Crystal	Space group	System	Theory	Formation energy [eV per atom]
Ca4SnBi4	R3m	-	DFT (r2SCAN)	-0.8
BiSbOSeS	P4/nmm	-	r2SCAN+rVV10	-0.6
InB	P-1	-	DFT (r2SCAN)	0.0
TiTeF8	P2_1	-	r2SCAN+rVV10	-3.0
MgBe2S3	Cc	-	DFT (r2SCAN)	-1.3
Mn3RhSi	P2_13	-	DFT (r2SCAN)	-0.5
niobium triselenide (NbSe3)	P2_1/m	ISPIN = 1	r2SCAN+rVV10	-0.7
TiWSn2	I4/mmm	-	DFT (r2SCAN)	0.1